Task: estimate the PBE0-D3(BJ)//ωB97X-D3(BJ) result for the gas-phase EI fragmentation pathway GaCl3(C2H4) + e⁻ → GaCl2(C2H4) + Cl⁺ + 2e⁻ (remark: not checked against measurements).
Answer: thermodynamic energy threshold E_thr at 0 K 16.94 eV